ωB97X-D3(BJ) gives the activated complex in the gas-phase protolytic reaction TaCl5 + HN(CH3)2 → Ta(N(CH3)2)Cl4 + HCl (S = 0 pathway) a breaking tantalum–chlorine bond distance of 2.77 Å, a Ta–Cl Mayer BO (bond being broken) of 0.40, a breaking hydrogen–nitrogen bond distance of 1.65 Å, a H–N Mayer BO (bond being broken) of 0.13, a length of the forming Ta–N bond of 2.04 Å and a Ta–N Mayer bond order (forming bond) of 0.96.
ωB97X-D3(BJ) predicts that gaseous TaCl3(OtBu) (name: (tert-butoxo)trichlorotantalum) has a centre-to-ligand Ta–Cl distance of 2.302 Å, a distance between the tantalum and oxygen atoms of 1.843 Å, a minimum Cl-Ta-Cl angle of 100 deg, a max. bond angle Cl-Ta-Cl of 128 deg, a θ_min(Cl–Ta–O) of 102 deg and a largest angle subtended at Ta by Cl and O of 130 deg.
ωB97X-D3(BJ) predicts that the TS for the homogeneous vapor-phase exchange of ligands that converts TaCl5 and SiH2I2 into TaCl4I and SiH2ClI (S = 0 pathway) has a breaking tantalum–chlorine bond distance of 2.56 Å, a Ta–Cl Mayer BO (bond being broken) of 0.54, a breaking silicon–iodine bond distance of 2.73 Å, a Si–I Mayer BO (bond being broken) of 0.63, a length of the forming Ta–I bond of 2.81 Å and a Ta–I Mayer bond order (forming bond) of 0.72.
ωB97X-D3(BJ) gives gaseous TaCl2Br (name: bromodichlorotantalum) (remark: a ground state's spin is unsure) a centre-to-ligand Ta–Cl distance of 2.273 Å, a distance between the tantalum and bromine atoms of 2.439 Å, a θ_min(Br–Ta–Cl) of 114 deg, a largest angle subtended at Ta by Br and Cl of 115 deg and a Cl–Ta–Cl valence angle of 131 deg.
PBE0-D3(BJ) gives gaseous TaCl(NMe2)4 a d_Ta-Cl (central atom-ligand bond) of 2.459 Å, a r_min(Ta–N), centre to ligand of 1.959 Å, an upper end of the range of central Ta to ligand N distances of 2.019 Å, an IAO partial charge of the central Ta atom of 1.50 e and a Bader partial charge on the Ta centre of 2.67 e.
ωB97X-D3(BJ) predicts that TaCl5 + SiH4 → Ta(SiH3)Cl4 + HCl (silylation, gas phase) has a R_Ta–Cl (reacting bond in reactant 1) of 2.27 Å, a Mayer bond order of the reacting Ta-Cl bond in the first reactant of 1.22, a Hirshfeld charge of Ta in the first reactant of 0.61 e, a second reactant's reacting H–Si bond length of 1.48 Å and a MBO(H–Si) for the reacting bond in the second reactant of 0.96.
ωB97X-D3(BJ) gives an intermediate of the gas-phase abstraction Ta(CH3)3Cl2 + SiH3 → Ta(CH3)3Cl + SiH3Cl (doublet, with both the old and the new bonds) a tantalum–chlorine distance for the bond that the reaction cleaves of 2.54 Å, a Mayer bond order (MBO) of the Ta–Cl bond cleaved during the reaction of 0.57, a r(Si–Cl) for the bond made in the reaction of 2.33 Å and a Si-Cl Mayer bond order (bond formed by the reaction) of 0.61.
ωB97X-D3(BJ) gives the reactant complex of the gas-phase silylation Ta(CH3)3Cl2 + Si2H6 → Ta(SiH3)(CH3)3Cl + SiH3Cl (singlet) a tantalum–chlorine distance for the bond that the reaction cleaves of 2.33 Å, a Mayer bond order (MBO) of the Ta–Cl bond cleaved during the reaction of 1.11, a breaking Si–Si bond length of 2.33 Å, a bond order (Mayer) of the cleaving Si–Si bond of 0.94, a r(Ta–Si) for the bond made in the reaction of 4.36 Å and a Ta-Si Mayer bond order (bond formed by the reaction) of 0.03.